InGaZnO4 (amorphous, low density, 4.75 g/cm³), In atom (neighbours O at 2.07, 2.12, 2.17, 2.20 and 2.22 Å; nearest metal Zn at 2.89 Å; 3.71 Å from the defect) at an O vacancy holding one H (charge 0; as H on metal; the missing O was bonded to 3 In; nearest metals In at 1.8 Å, In at 2.0 Å, In at 2.2 Å, Zn at 3.1 Å and Zn at 3.3 Å) by LAK on r2SCAN geometries (remark: not checked against measurements; a learned potential made the glass; it may ionize in a larger cell; the isotropic part lacks core polarization; this form is never the stable one in HSE06) → isotropic hyperfine constant A_iso of ¹¹⁵In 34.2 MHz, smallest-magnitude principal value of the ¹¹⁵In hyperfine tensor 33.5 MHz, ¹¹⁵In HFCC (intermediate-magnitude principal component) 33.7 MHz, ¹¹⁵In hyperfine coupling tensor principal component (largest in magnitude) 35.5 MHz